## 4H-silicon carbide, complex formed by a B atom occupying a Si lattice site and a C interstitial, 4H polytype, charge +1, Cs symmetry, local vibrational mode: the 5th highest of 5, mostly of atoms other than the defect's C and B, in a phonon gap
DFT (r2SCAN) results
proportion of the vibrational mode's kinetic energy localised on one carbon atom 1.48 Å from the defect's carbon: 0.38
proportion of the vibrational mode's kinetic energy localised on one carbon atom 1.47 Å from the defect's carbon: 0.30

## α-quartz SiO2 (P3221), B on Si's site next to interstitial Na, charge +1, C1 symmetry, local vibrational mode: the 2nd highest of 4
DFT (r2SCAN) results
remark: may lie within the host's longitudinal optical band
kinetic energy distribution (KED) fraction for the B atom in the defect: 0.43
fraction of the mode's kinetic energy on one O atom 1.36 Å from the defect B atom: 0.21
fraction of the mode's kinetic energy on one O atom 1.35 Å from the defect B atom: 0.10
fraction of the mode's kinetic energy on one O atom 1.39 Å from the defect B atom: 0.08
tilt of the defect B atom's oscillation direction away from the c-axis: 77 deg

## sinoite (disilicon dinitride oxide), complex formed by a N antisite on the O site and an O monovacancy, charge +1, Cs symmetry, local vibrational mode: the highest of 2, an asymmetric Si-N-Si stretch
DFT (r2SCAN) results
remark: the structure may be metastable in r2SCAN
kinetic energy distribution (KED) fraction for the N atom in the defect: 0.77
greater of the fractional contributions to the mode kinetic energy from the 2 Si neighbours 1.61 Å away from the N of the defect: 0.09
lesser of the fractional contributions to the mode kinetic energy from the 2 Si neighbours 1.61 Å away from the N of the defect: 0.09

## GaN (gallium nitride), complex formed by a B atom occupying a Ga lattice site and a F atom occupying a N lattice site, charge 0, C3v symmetry, local vibrational mode: the highest of 5
DFT (r2SCAN) results
kinetic energy distribution (KED) fraction for the B atom in the defect: 0.79
kinetic energy distribution (KED) fraction for the F atom in the defect: 0.09
mode kinetic energy fraction on N at 1.61 Å from the defect B atom (higher value of 2 such neighbors): 0.03
KE(N)/KE(mode) for N at 1.61 Å from defect B (lower ratio of 2 such atoms): 0.03
fraction of the mode's kinetic energy on one N atom 1.62 Å from the defect B atom: 0.03
tilt of the defect B atom's oscillation direction away from the c-axis: 1 deg